Simulation summary

MgV₃O₇ (space group Cm, no. 8) by r²SCAN+U -> enthalpy of formation -2.5 eV per atom
Hf2CPo (space group P63/mmc) by PBEsol -> enthalpy of formation -0.7 eV per atom
ScHfC2 (space group R-3m) by PBEsol -> enthalpy of formation -0.6 eV per atom
Bi₄Si₃O₁₂ (space group I-43d, no. 220) by r²SCAN+rVV10 -> enthalpy of formation -2.2 eV per atom